We ran LAK on r2SCAN geometries on an O atom (bonded to 1 In and 2 Ga; 3.69 Å from the defect) at an O vacancy (charge +2; the missing O was bonded to 2 In and 2 Ga; nearest metals Ga at 2.3 Å, In at 2.4 Å, Ga at 2.4 Å, In at 2.4 Å and Ga at 3.3 Å) in amorphous In-Ga oxide (In:Ga = 1:2) (remark: such values missed their lab check; a learned potential made the glass) and found that its quadrupole coupling C_Q of ¹⁷O is 5.28 MHz.